Simulation summary

| compound | space group | method | remark | E<sub>f</sub> [eV per atom] |
|---|---|---|---|---|
| Ca<sub>2</sub>AsCl | P4/mmm | WC | - | -1.67 |
| PbLu2O4 | Cmcm | HSE | - | -2.80 |
| Ag<sub>2</sub>LiAsTe<sub>4</sub> | I-4 | PET-OMAD-S (machine-learned potential) | - | -0.08 |
| Ba<sub>2</sub>Au<sub>2</sub>In | Immm | GGA-PBEsol | - | -0.63 |
| Sc<sub>3</sub>Ru<sub>2</sub>Al | P4/mmm | PET-OMat-S (machine-learned potential) | - | -0.57 |
| Zn<sub>2</sub>SnO<sub>4</sub> | Cmmm | HSE | - | -1.58 |
| ordered YPd<sub>2</sub>Al<sub>0.5</sub>Ga<sub>1.5</sub> | Amm2 | r²SCAN | - | -0.85 |
| NaAgIn<sub>2</sub>Se<sub>3</sub>Te | P1 | GGA-PBEsol | - | -0.51 |
| Mo<sub>2</sub>IrNiCu<sub>2</sub>Al<sub>2</sub> | P-4m2 | HSE | doubtful: it includes the strain energy of another functional's geometry | -0.07 |
| InSnF<sub>5</sub> | Immm | GGA-PBEsol | - | -2.24 |
| Sn<sub>3</sub>S<sub>2</sub>I<sub>2</sub> | C2/m | SCAN+rVV10 | doubtful: it includes the strain energy of another functional's geometry | -0.55 |
| ZrPd<sub>5</sub>As | P4/mmm | r²SCAN | - | -0.67 |